| crystal | space group | system | functional | remark | result |
|---|---|---|---|---|---|
| InAlS3 | Cm | uniaxial strain ε = -1% along [010] | LDA | doubtful | direction-averaged hole mass mh (harmonic mean) 0.754 m0 |
| TiGeO4 | F-43m | - | LAK | doubtful | direction-averaged hole mass mh (harmonic mean) 2.297 m0 |
| CsLuHf2O6 | Amm2 | under 1.5 GPa pressure | revTPSS | - | direction-averaged hole mass mh (harmonic mean) 1.614 m0 |
| smithsonite (zinc carbonate) | R-3c | under 10 GPa pressure | r2SCAN | - | direction-averaged hole mass mh (harmonic mean) 1.614 m0 |
| GeSi9 | R3m | - | SCAN | - | direction-averaged hole mass mh (harmonic mean) 0.219 m0 |
| CsPbIClBr | Pmmm | +3% shear deformation between [010] and [100] | PBE | - | direction-averaged hole mass mh (harmonic mean) 0.184 m0; E_strained − E_unstrained 0.769 meV per atom; tangential stress 0.184 GPa |
| Ti3GeO8 | Cmmm | - | PBE | - | direction-averaged hole mass mh (harmonic mean) 2.143 m0 |
| PbBi2TiO6 | R3 | (0001)-plane biaxial strain: +1% | LDA | - | direction-averaged hole mass mh (harmonic mean) 0.969 m0 |
| SrMgCl4 | R-3m | - | PBE | doubtful | direction-averaged hole mass mh (harmonic mean) 1.587 m0 |
| Ca2TiSnO6 | P4mm | - | rVV10 | - | direction-averaged hole mass mh (harmonic mean) 1.457 m0 |
| NbW2ReS8 | Pmm2 | uniaxial strain ε = +0.8% along [001] | GFN1-xTB (tight binding) | doubtful: it relaxed to a cell whose proportions differ from the given one's by over 8% | direction-averaged hole mass mh (harmonic mean) 0.680 m0; E_strained − E_unstrained 0.518 meV per atom; σ_uniaxial (tensile > 0) 1.236 GPa |
| Mo4SSe7 | P3m1 | - | rev-vdW-DF2 | - | direction-averaged hole mass mh (harmonic mean) 1.207 m0 |